Simulation summary

amorphous La2Si2O7 network, reaction Si-O + H2 → Si-H + H-O of one molecule with one Si-O bond, at one 1.64 Å bond picked for a low product, with the attacked Si bonded to 4 O, and the leaving O to 1 Si and 2 La at angles of 96° and 108° to the bond, in the product; r²SCAN+rVV10 (remark: a learned potential made the glass; other bonds change too); Bader charge on the attacked Si atom: 3.09 e; Bader charge on the leaving O atom: -1.36 e; QTAIM charge of the molecule's attacking H atom: -0.70 e; Bader effective charge of the H atom that undergoes transfer: 0.62 e
silicon-rich hydrogenated amorphous silicon nitride (SiN:H) with 13% H (modelled as Si52N56H16), reaction Si-H + HBr → Si-Br + H2 of one molecule with one Si-H bond, at one 1.49 Å bond picked as typical, with the attacked Si bonded to 2 H and 2 N, and the leaving H to 1 Si, at the transition state; r²SCAN+rVV10 (remark: the glass is a bond-switching model); Bader charge on the attacked Si atom: 2.91 e; Bader charge on the leaving H atom: -0.40 e; Bader charge q of the Br from the incoming molecule: -0.54 e; Bader effective charge of the H atom that undergoes transfer: 0.21 e
amorphous SiOCN containing 11 atomic percent hydrogen (modeled as Si40O40N18C10H14), reaction Si-C + CH3OH → Si-OCH3 + H-C of one molecule with one Si-C bond, at one 1.88 Å bond picked as typical, with the attacked Si bonded to 2 O, 1 N and 1 C, and the leaving C to 2 H and 2 Si at angles of 106°, 106° and 129° to the bond, in the product; r²SCAN+rVV10 (remark: the glass is a bond-switching model); Bader charge on the attacked Si atom: 3.21 e; Bader charge on the leaving C atom: -0.76 e; Bader charge q of the O from the incoming molecule: -1.40 e; Bader effective charge of the H atom that undergoes transfer: 0.07 e
amorphous Si4O5N2 network, reaction Si-N + H2 → Si-H + H-N of one molecule with one Si-N bond, IS, molecule in place beside a typical 1.71 Å Si–N bond, Si site with 1 O and 3 N, leaving N bonded to 3 Si at 113° and 119° to the bond; r²SCAN+rVV10 (remark: a learned potential made the glass); Bader charge on the attacked Si atom: 3.13 e; Bader charge on the leaving N atom: -2.32 e; QTAIM charge of the molecule's attacking H atom: 0.01 e; Bader effective charge of the H atom that undergoes transfer: -0.01 e
amorphous MgSiO3 network, reaction Si-O + H2 → Si-H + H-O of one molecule with one Si-O bond, at one 1.65 Å bond picked for a low transition state, with the attacked Si bonded to 4 O, and the leaving O to 1 Si and 2 Mg at angles of 93° and 113° to the bond, with the molecule beside it, before it reacts; r²SCAN+rVV10 (remark: a learned potential made the glass); Bader charge on the attacked Si atom: 3.22 e; Bader charge on the leaving O atom: -1.64 e; QTAIM charge of the molecule's attacking H atom: -0.05 e; Bader effective charge of the H atom that undergoes transfer: 0.02 e
amorphous Si2N2O network, reaction Si-N + CH3OH → Si-OCH3 + H-N of one molecule with one Si-N bond, at one 1.75 Å bond picked as typical, with the attacked Si bonded to 1 O and 3 N, and the leaving N to 3 Si at angles of 87° and 134° to the bond, before the molecule comes; r²SCAN+rVV10 (remark: a learned potential made the glass); Bader charge on the attacked Si atom: 3.13 e; Bader charge on the leaving N atom: -2.26 e
Si30C10O55H30 model of organosilicate glass (SiCOH) with a methyl-to-silicon ratio of 1:3, reaction Si-CH3 + CH3OH → Si-OCH3 + CH4 of one molecule with one Si-CH3 bond, at one 1.83 Å bond picked for a low product, with the attacked Si bonded to 3 O and 1 C, and the leaving C to 3 H and 1 Si at angles of 110°, 111° and 112° to the bond, before the molecule comes; r²SCAN+rVV10 (remark: the glass is a bond-switching model); Bader charge on the attacked Si atom: 3.15 e; Bader charge on the leaving C atom: -0.73 e
amorphous carbon-doped silicon oxide (SiCOH) with a methyl/Si molar ratio of unity (represented by Si22C22O33H66), reaction Si-CH3 + CH3OH → Si-OCH3 + CH4 of one molecule with one Si-CH3 bond, at one 1.85 Å bond picked for a low product, with the attacked Si bonded to 3 O and 1 C, and the leaving C to 3 H and 1 Si at angles of 111°, 111° and 112° to the bond, in the product; r²SCAN+rVV10 (remark: the glass is a bond-switching model); Bader charge on the attacked Si atom: 3.26 e; Bader charge q of the O from the incoming molecule: -1.40 e